DFT results

We ran DFT-r2SCAN on an O atom (bonded to 1 Ga and 2 Zn; 2.39 Å from the defect) at an O vacancy (charge 0; the missing O was bonded to 2 Ga and 2 Zn; nearest metals Ga at 1.4 Å, Zn at 1.6 Å, Zn at 2.3 Å, Ga at 2.4 Å and Zn at 3.5 Å) in amorphous InGaZnO4 (remark: such values missed their lab check; a learned potential made the glass; the sign means little, as η is near 1) and found that its quadrupole coupling C_Q of ¹⁷O is 4.07 MHz and its field-gradient asymmetry η is 0.91.